According to HSE06, SrBi2O4 (space group C2/m) has a formation energy of -1.69 eV/atom. According to revTPSS, monoclinic tantalum mononitride (space group Pm, monoclinic) has a net magnetic moment of 0.00 μB/atom. At the r²SCAN level, tetragonal Hf2Ge2PS (space group P4/nmm, tetragonal) shows a volume of 17.4 Å³/atom. According to G₀W₀@r2SCAN, BeWO4N2 (space group P63mc) has a theoretical excess of the least direct gap over the band gap by G0W0, before the exciton of 0.03 eV. At the r²SCAN level, orthorhombic MgSc2Sb2Te (space group Immm, orthorhombic) shows a density of 5.16 g/cm³, an energy above competing phases of 102 meV/atom, a cohesive energy of 3.85 eV/atom and a states at Fermi level of 0.06 per eV per atom. According to r2SCAN+rVV10, the (101) surface of H2SiCO (space group I212121) (remark: may be polar) has a surface energy of 1.62 J/m2. According to r²SCAN, rhombohedral PbInHf3B2N (space group R3m, rhombohedral) has a mean surface energy of the equilibrium shape of 0.70 J/m², a share of the equilibrium shape on its main form of face of 70 %, a flatness of the equilibrium shape of 4.27, an elongation of the equilibrium shape of 1, a sphericity of the equilibrium shape of 0.65 and a formation energy of a 5 nm particle of -0.751 eV per atom. At the HSE06 level, rhombohedral Mo3W13S31 (space group R3m, rhombohedral) shows a theoretical band gap of 0.96 eV. At the r²SCAN level, TiSiAs (space group P4/nmm) shows a net magnetic moment of 0.00 μB/atom. At the RPBE level, the orthorhombic Th2YGeSi4 (010) surface (space group Cmcm, orthorhombic) shows an adsorption energy of N by RPBE of -0.47 eV. At the r2SCAN+rVV10 level, chalcopyrite cadmium germanium diarsenide shows a volume of 24.9 Å³/atom. According to r²SCAN, monoclinic Ba4MgC4N8F2 (space group P2_1/c, monoclinic) has a bulk modulus of 68 GPa.